Q: What does rev-vdW-DF2 give for the CO adsorbate layer on the mixed Mo–N termination of β-Mo2N(001) (1.08 nm² cell)?
A: The work function at a coverage of 13.0 per nm² is 5.96 eV and the mean Bader charge per adsorbate at 13.0 per nm² is -0.42 e.

Task: estimate the r2SCAN result for an isolated 1.42 nm thick (111) slab of Ag (space group #225) (6 atomic layers) (remark: this method missed its lab check on elements' work functions).
Answer: Φ 4.41 eV

Q: What does PBEsol on rescaled r2SCAN geometries give for an isolated 1.11 nm thick (0001) slab of MoP (space group #187) (7 atomic layers, both faces P-terminated) (remark: this method missed its lab check on elements' work functions)?
A: The Φ is 5.45 eV.

Task: estimate the rev-vdW-DF2 result for SiH on Pt(111) (1.29 nm² cell).
Answer: work function at a coverage of 0.8 per nm² 5.63 eV, mean Bader charge per adsorbate at 0.8 per nm² 1.43 e, work function at a coverage of 2.3 per nm² 5.08 eV, mean Bader charge per adsorbate at 2.3 per nm² 1.43 e, work function at a coverage of 4.7 per nm² 4.97 eV and mean Bader charge per adsorbate at 4.7 per nm² 1.32 e